Simulation summary

orthorhombic Hf₆Co₄Cu₅Au (Amm2)
functional: PBEsol
electronic DOS in a window of about ±0.4 eV centered on the Fermi energy: 0.731 states/eV per atom
formation energy referenced to the P-62m phases of Hf₃Co₂Au₃ and Hf₃Co₂Cu₃: -2.348 meV atom⁻¹

Ba2AuCu3As4 (C222)
functional: HSE06
electronic DOS in a window of about ±0.4 eV centered on the Fermi energy: 0.286 states/eV per atom

Zr6VSb2 (P-62m)
functional: PBEsol+DMFT
maximum long-time d-shell magnetic moment in the paramagnetic phase: 0.213 μB
largest equal-time local magnetic moment of any d shell: 1.908 μB
quasiparticle mass renormalization: 1.054

SrHfSb2 (R-3m), (11-20) surface, 8.4 Å film
functional: r2SCAN
surface formation energy: 0.77 J/m2

Cu2MoSe4, sheet
functional: vdW-DF3-opt1
IP: 5.34 eV

rhombohedral Sr₄IrO₆ (R-3c), Mn at the Ir position, 1/4 substitution
functional: r2SCAN
substitutional energy: -3.50 eV

tetragonal Ta₅Ru₃ (P4/mmm), (1 1 0) slab, 6.7 Å thick film
functional: HSE06
theoretical VBM–CBM gap: 0.00 eV

cubic Ti₂MoAu (Fm-3m), neutral Au antisite on the Ti site, 32-atom cell, chemical potentials of the pure elements
functional: HSE06
remark: doubtful: it includes the strain energy of another functional's geometry
defect formation enthalpy ΔHf: 0.94 eV

Mg₂TaN₃, (100) surface slab, ~10 Å thick ({11-20} of the parent hexagonal lattice), outermost Mg replaced by Ca
functional: PBEsol
IP: 3.02 eV

monoclinic BaSrIn₄O₈ (Pm)
functional: PBEsol
conduction-band effective mass: 0.31 m0

orthorhombic Y₂Ni₃ (Cmce)
functional: MS1
electronic DOS in a window of about ±0.2 eV centered on the Fermi energy: 0.664 states/eV per atom

KAg2PSe4 (I-42m)
functional: r2SCAN
theoretical VBM–CBM gap: 0.76 eV